First-principles data

CdZnO2 (space group R3m), external pressure of 8 GPa / PBEsol / change in volume: -5.901 %
LiInO2 (space group P4/mmm), at 10 GPa / rev-vdW-DF2 / change in volume: -6.194 %
Ca2BiTaO6 (space group I4/m), at 10 GPa / PBE / change in volume: -6.588 %
SiGe5 (space group I-4m2), external pressure of 1.5 GPa / PBEsol / change in volume: -1.931 %
MgZn4O5 (space group R3m), external pressure of 10 GPa / PBEsol / change in volume: -6.035 %
AlBN2 (space group P-6m2), external pressure of 8 GPa / PBE+D3(BJ) / change in volume: -15.33 %
WMoO6 (space group P4cc), at 7.5 GPa / PBEsol / change in volume: -7.641 %
MgLaYO4 (space group I4mm), external pressure of 4 GPa / r2SCAN / change in volume: -2.435 %
SrZrRu6Si4 (space group P6/mmm), external pressure of 4 GPa / PBEsol / change in volume: -1.951 %
YNbO4 (space group P-4m2), external pressure of 8 GPa / PBEsol / change in volume: -3.982 %
Nb2VN3 (space group P-6m2), external pressure of 4 GPa / LDA / change in volume: -1.103 %
Sn2SeTe (space group R-3m), external pressure of 3 GPa / PBEsol / change in volume: -5.154 %
Pb2SnSe3 (space group I4/mmm), external pressure of 4 GPa / PBEsol / change in volume: -6.215 %
Ru9Pt (space group P-6m2), external pressure of 3 GPa / r2SCAN / change in volume: -0.895 %
ScGaO3 (space group R32), at 16 GPa / PBE / change in volume: -7.226 %
Pb2Ti2P3Cl3 (space group P-6m2), external pressure of 0.5 GPa / PBE / change in volume: -1.155 %